{"compound": "rhombohedral CsInBr2", "space_group": "R-3m, rhombohedral", "method": "DD-RSH-CAM", "calculated smallest valence-to-conduction band gap at the same k-point [eV]": 4.732}
{"compound": "tetragonal ScGaAl2N4", "space_group": "P-42m, tetragonal", "method": "DFT-HSE06", "calculated smallest valence-to-conduction band gap at the same k-point [eV]": 4.697}
{"compound": "ZrSiC2", "space_group": "P3m1", "system": "-1.2% biaxial strain in the (0001) plane", "method": "QSGW", "calculated smallest valence-to-conduction band gap at the same k-point [eV]": 1.079}
{"compound": "monoclinic Ba2Ag2S2Se", "space_group": "C2/m, monoclinic", "system": "under biaxial strain of +1.5% in the (001) plane", "method": "DSH", "calculated smallest valence-to-conduction band gap at the same k-point [eV]": 2.579}
{"compound": "trigonal MgCdZnO3", "space_group": "P3m1, trigonal", "system": "uniaxial strain ε = +0.75% along [1-100]", "method": "DD-r2SCANH", "calculated smallest valence-to-conduction band gap at the same k-point [eV]": 2.298}
{"compound": "CsPbBr3", "space_group": "Cmcm", "system": "+1.2% biaxial strain in the (010) plane", "method": "DFT-PBEsol", "calculated smallest valence-to-conduction band gap at the same k-point [eV]": 2.658}
{"compound": "4H-SnS2", "space_group": "P63mc", "system": "at 2 GPa", "method": "HSE06+D3(BJ)", "calculated smallest valence-to-conduction band gap at the same k-point [eV]": 2.308, "observed": "SnS2 (CdI2 type (C6), P-3m1) at ambient pressure: smallest direct gap = 2.88 eV (direct transition, optical absorption)"}
{"compound": "trigonal SrCa2As2", "space_group": "P-3m1, trigonal", "system": "under biaxial strain of +1.2% in the (0001) plane", "method": "r2SCANh", "calculated smallest valence-to-conduction band gap at the same k-point [eV]": 2.577}
{"compound": "trigonal Ca3S2Te", "space_group": "P-3m1, trigonal", "method": "DD-r2SCANH", "calculated smallest valence-to-conduction band gap at the same k-point [eV]": 3.462}
{"compound": "cubic Ag3VTe4", "space_group": "P-43m, cubic", "system": "under biaxial strain of -1% in the (110) plane", "method": "DFT-HSE06", "calculated smallest valence-to-conduction band gap at the same k-point [eV]": 1.457, "strain energy Es [meV atom⁻¹]": 0.639, "average of the two in-plane principal stresses (tension taken as positive) [GPa]": -0.295}
{"compound": "Ga5P4Sb", "space_group": "I-4", "method": "DFT-HSE06", "calculated smallest valence-to-conduction band gap at the same k-point [eV]": 2.265}
{"compound": "trigonal Y2CF2", "space_group": "P-3m1, trigonal", "method": "optB88-vdW", "calculated smallest valence-to-conduction band gap at the same k-point [eV]": 1.288}
{"compound": "rhombohedral ThOHF", "space_group": "R-3m, rhombohedral", "method": "DFT (LDA)", "calculated smallest valence-to-conduction band gap at the same k-point [eV]": 4.050}
{"compound": "cubic cadmium bromide (CdBr2)", "space_group": "Fm-3m, cubic", "method": "DFT-HSE06", "calculated smallest valence-to-conduction band gap at the same k-point [eV]": 2.374, "observed": "CdBr2 (R-3m): band gap = 4.5 eV"}
{"compound": "Ruddlesden-Popper barium orthoplumbate", "space_group": "I4/mmm, tetragonal", "method": "DFT-HSE06", "calculated smallest valence-to-conduction band gap at the same k-point [eV]": 3.106}
{"compound": "orthorhombic ScIn2AlN4", "space_group": "Cmmm, orthorhombic", "method": "rSCAN", "calculated smallest valence-to-conduction band gap at the same k-point [eV]": 1.569}
{"compound": "orthorhombic barium dititanate (BaTi2O5)", "space_group": "Pmmn, orthorhombic", "method": "DSH", "calculated smallest valence-to-conduction band gap at the same k-point [eV]": 6.660}
{"compound": "tetragonal Ga4SnSb2S", "space_group": "I-42m, tetragonal", "method": "DFT-r2SCAN", "calculated smallest valence-to-conduction band gap at the same k-point [eV]": 0.352}
{"compound": "rhombohedral RbCsBr2", "space_group": "R-3m, rhombohedral", "method": "GW (G0W0@r2SCAN)", "calculated smallest valence-to-conduction band gap at the same k-point [eV]": 7.023}
{"compound": "triclinic Ag2AlAsS4", "space_group": "P1, triclinic", "system": "under biaxial strain of +1.6% in the (001) plane", "method": "HISS", "remark": "doubtful: the cells may differ in a second way, such as a distortion that only some of them made, so their differences needn't come from the stated change", "calculated smallest valence-to-conduction band gap at the same k-point [eV]": 3.354, "strain energy Es [meV atom⁻¹]": -1.313, "average of the two in-plane principal stresses (tension taken as positive) [GPa]": -0.103}
{"compound": "tetragonal NaInBr4", "space_group": "I-4, tetragonal", "method": "DFT-HSE06", "calculated smallest valence-to-conduction band gap at the same k-point [eV]": 4.365}
{"compound": "orthorhombic YIn2AlN4", "space_group": "Cmmm, orthorhombic", "system": "lattice fixed to that of ScIn2AlN4", "method": "DFT-HSE06", "calculated smallest valence-to-conduction band gap at the same k-point [eV]": 2.025}
{"compound": "zinc blende ZnSe", "space_group": "F-43m, cubic", "system": "uniaxial strain ε = +3% along [001]", "method": "DFT-HSE06", "calculated smallest valence-to-conduction band gap at the same k-point [eV]": 2.327, "observed": "ZnSe (F-43m): band gap = 2.7 eV (p-type)"}
{"compound": "W4SeTe7", "space_group": "Cm", "system": "-0.8% uniaxial strain along [001]", "method": "AK13", "calculated smallest valence-to-conduction band gap at the same k-point [eV]": 0.970}